DFT results

r2SCAN+rVV10 shifted to the HSE06 gap predicts that C$_{11}$H$_8$Cl$_2$N$_2$OZn [C2/c] has an onset of direct absorption at 1 per μm of 4.27 eV, a theoretical onset above band gap of 0.12 eV, an onset of direct absorption at 10 per μm of 4.76 eV, a direct absorption at 589 nm of 0.00 per μm and an efficiency of an ideal solar cell 0.5 μm thick by direct absorption of 0.0 %.
r2SCAN+rVV10 shifted to the HSE06 gap gives K$_4$CeY$_3$Se$_8$ [R-3m] an onset of direct absorption at 1 per μm of 4.77 eV, a theoretical onset above band gap of 1.98 eV, an onset of direct absorption at 10 per μm of 5.02 eV, a direct absorption at 589 nm of 0.00 per μm and an efficiency of an ideal solar cell 0.5 μm thick by direct absorption of 2.0 %.
r²SCAN predicts that Sr$_2$BiScO$_6$ [R-3] has a field gradient Vzz (O) of 8.53 ×10²¹ V/m², a field gradient's asymmetry (O) of 0.16, a quadrupole coupling size (O) of 5.28 MHz and a highest NQR line (O) of 1.57 MHz.
r²SCAN gives HfTiIn$_2$ [P4/mmm] an electrons per atom (filled shells, In 5p) of 2.4 and a band centre from the Fermi level (filled shells, In 5p) of -3.25 eV.
r2SCAN+rVV10 gives C$_{13}$H$_9$CoN$_5$O$_5$ [C2/c] a field gradient Vzz (Co) of 13.1 ×10²¹ V/m², a field gradient's asymmetry (Co) of 0.27, a quadrupole coupling size (Co) of 133 MHz and a highest NQR line (Co) of 28.3 MHz.
r²SCAN gives K$_2$Os$_3$NbO$_{12}$ [C2] a formation energy of -1.6 eV/atom.
r²SCAN gives LaNb$_2$Os$_2$ [I4/mmm] a colour CIELAB (L*) of 77, a colour CIELAB (a*) of -3, a colour CIELAB (b*) of 6 and a colour CIELAB (C*) of 7.
r2SCAN+U gives CoPtO$_4$ [P2$_1$/c] a magnetisation of 0.20 T and a spin polarisation at Fermi level of -98 %.